Computed values

PBE+D3(BJ) predicts that Ag4Al3GaO4Se4 [R3m] (remark: doubtful) has a density of states within about 0.4 eV of the Fermi level of 0.239 states/eV per atom. SevenNet-0 (machine-learned potential) predicts that InBAl₂SbP₃ [Pmm2, #25] has an energy of mixing from InBAl2Sb4 and InBAl2P4 in the Pmm2 structure of -1.597 meV/atom.